Calculated properties

Formula, Symmetry, Functional, Result
Rb2PaI4Br2, C2/m, r²SCAN+rVV10, EFG Vzz (Rb) -1.83 ×10²¹ V/m²; ηQ(Rb) 0.05; unsigned quadrupole coupling constant (QCC) of Rb 5.89 MHz; highest NQR transition frequency for Rb 2.95 MHz; EFG Vzz (I) 6.71 ×10²¹ V/m²; ηQ(I) 0.86
La2MgAg3Zn4, P-4m2, r²SCAN, EFG Vzz (La) 5.27 ×10²¹ V/m²; ηQ(La) 0.47; unsigned quadrupole coupling constant (QCC) of La 26.2 MHz; highest NQR transition frequency for La 5.49 MHz; EFG Vzz (Mg) -1.11 ×10²¹ V/m²; ηQ(Mg) 0.00